Computed values

| Compound | Case | Theory | Remark | Mean tilt angle θ of the tails relative to the surface normal [degrees] |
|---|---|---|---|---|
| α-SiO2(0001) (quartz) bearing 9.7 geminal Si-OH groups per nm² | ordered monolayer of the silanetriol C12H12O3Si (O-H* + R-Si(OH)3 → O-Si(OH)2R* + H2O, R = biphenyl-4-yl), coverage 3.25 molecules nm⁻², 2 per surface cell | rev-vdW-DF2 | this kind of calculation missed its lab check; such tilts were far too large; the silanes aren't cross-linked | 38.5 |
| unfunctionalized Cu2O(111) | ordered monolayer of the amine C6H7N (R-NH2 → RNH2*, R = phenyl), coverage 4.84 molecules nm⁻², 3 per surface cell | rev-vdW-DF2 | this kind of calculation missed its lab check; such tilts were far too large; a non-stoichiometric surface may be more stable; not every molecule is bonded to the surface; includes a rearrangement of the surface | 27.3 |